DFT results

When the Ga–Cu complex (Ga_Al–Cu_i) in α-Al2O3 (R-3c) (charge +2, spin 1/2, about C1 symmetry, nucleus: Cu with 6 O at 1.90 to 2.04 Å and 2 Al at 2.24 to 2.25 Å, part of the defect and with the most spin) is calculated with HSE06 (remark: transition-metal guests' couplings missed their lab check; the orbital term is left out, and may be large), the axial hyperfine parameter b of copper-63 (A∥ = a_iso + 2b) is 273 MHz.

We ran DD-PBE0 on HSE06 geometries on a substitutional Cu impurity in diamond-cubic Ge (at the measured lattice, charge -2, spin 1/2, about Cs symmetry, nucleus: Cu with 4 Ge at 2.30 to 2.35 Å, part of the defect, 2.35 Å from the atom with the most spin) (remark: transition-metal guests' couplings missed their lab check; probably depends on the cell's size; sensitive to the k-mesh; rough, as it's sensitive to the k-mesh; the orbital term is left out, and may be large) and found that its axial hyperfine parameter b of copper-63 (A∥ = a_iso + 2b) is 42.4 MHz.

We ran HSE06 on the Cu–S complex (Cu_Zn–S_O) in zincite (ZnO) (charge +2, spin 1/2, about C1 symmetry, nucleus: Cu with 2 O at 1.82 Å, 1 S at 2.18 Å and 2 Zn at 2.59 to 2.72 Å, part of the defect and with the most spin) (remark: transition-metal guests' couplings missed their lab check; the orbital term is left out, and may be large) and found that its axial hyperfine parameter b of copper-63 (A∥ = a_iso + 2b) is -211 MHz.